Q: What does HSE06 give for extra H atom at an interstitial site near the amorphous HfO₂/amorphous InGa₃Zn₂O₈ interface (distance to interface 2 = 3.3 Å, in a-InGa₃Zn₂O₈, CN(O) = 1 at q = +1, CN(O) = 1 at q = -1) (remark: one site in one model; one charge is only metastable; the glass itself may hold the carrier; includes a wider rearrangement of the stack; the H stays a proton, with its electrons on the stack's own atoms; not converged with the cell's size; its depth differs with its charge; this method missed its lab check)?
A: The (+1/-1) charge transition level above the a-InGa₃Zn₂O₈ VBM is 3.71 eV, the depth of the (+1/-1) defect level below the conduction band edge of amorphous InGa₃Zn₂O₈ is -0.85 eV, the (+1/-1) charge transition level above the a-HfO₂ VBM is 3.55 eV and the depth of the (+1/-1) defect level below the conduction band edge of amorphous HfO₂ is 2.00 eV.

Task: estimate the TASK result for oxygen vacancy (V_O) close to the interface between amorphous Al₂O₃ and amorphous InGa₃Zn₂O₈ (layer: amorphous Al₂O₃, distance from interface 1: 1.2 Å, bonded atoms: 2 Al + 1 Ga) (remark: one site in one model; one charge is only metastable; a nearby site is lower; a lower state of another sort isn't counted; includes a wider rearrangement of the stack; not converged with the cell's size; a lower structure may be missing; the same calculation in HSE06 missed its lab check).
Answer: (+2/+1) charge transition level above the a-InGa₃Zn₂O₈ VBM 2.73 eV